Calculations on LaCo6Sn6 (space group P6/mmm) with r²SCAN yield a bulk modulus of 108 GPa.

Calculations on Pt4Cu3 (space group R3) with r²SCAN yield a bulk modulus of 222 GPa.

Calculations on ScTi4Pt5 (space group P4/mmm) with r²SCAN yield a bulk modulus of 196 GPa.

Calculations on ScZr4P5 (space group I4/mmm) with r²SCAN yield a bulk modulus of 134 GPa.

Calculations on La6PS5 (space group C2/m) with r2SCAN+rVV10 yield a bulk modulus of 85 GPa.

Calculations on double perovskite NaLa2TaO6 with r²SCAN yield a bulk modulus of 109 GPa.

Calculations on Ti3RuO8 (space group Immm) with r²SCAN yield a bulk modulus of 243 GPa.

Calculations on Sc5AgAu4 (space group P4/mmm) with r²SCAN yield a bulk modulus of 110 GPa.

Calculations on SrTi11O20 (space group P-1) with r2SCAN+U yield a bulk modulus of 152 GPa.

Calculations on Y3PdAl5 (space group P-62m) with r²SCAN yield a bulk modulus of 89 GPa.

With r²SCAN, we obtain for BaMg2Hf2O7 (space group I4/mmm) a bulk modulus of 163 GPa.

Calculations on SrMg5Sb4 (space group P-3m1) with r2SCAN+rVV10 yield a bulk modulus of 45 GPa.